Simulation summary

| compound | symmetry | system | method | result |
|---|---|---|---|---|
| monoclinic ZnRb2I4 | P21/m | free carriers (electrons) | HSE06 + SOC | thermoelectric power at room temperature and a carrier density of 1e+18 cm⁻³ -374 μV/K; thermoelectric power at room temperature and a carrier density of 1e+19 cm⁻³ -188 μV/K; thermoelectric power at room temperature and a carrier density of 1e+20 cm⁻³ -75 μV/K; thermoelectric power at room temperature and a carrier density of 1e+21 cm⁻³ -15 μV/K |
| tetragonal BiSr4AsO | I4mm | at 600 K | r²SCAN+rVV10 | Λ_median of heat-carrying phonons 10 nm; median group speed of heat-conducting phonon modes 2.2 km/s; median τ of heat-carrying phonons 5.3 ps |
| triclinic GaZn3AgS5 | P1 | - | r2SCAN meta-GGA | nearest-neighbour bond length d(Ga–S) 2.27 angstrom; nearest-neighbour bond length d(Zn–S) 2.29 angstrom; nearest-neighbour bond length d(Ag–S) 2.52 angstrom |
| Zn2GaSbO6 | R3 | - | r2SCAN meta-GGA | maximum Pockels coefficient r_max 0.97 pm/V; maximum n³r 8.60 pm/V; highest n³r normalized by the relative permittivity in the field direction 0.56 pm/V |